Calculations on Sc4InAl2GaN8 (P2/m) (-1% uniaxial strain along [010]) with GGA-PBEsol yield a longest N–neighbour distance in the first coordination sphere of 2.311 angstrom and a mean ε_trans of 0.212 %.
With GGA-PBE, we obtain for CdZn5O6 (Cm) (-4.5% biaxial strain in the (010) plane, other dimensions held) an average of the two in-plane principal stresses (tension taken as positive) of -14.31 GPa.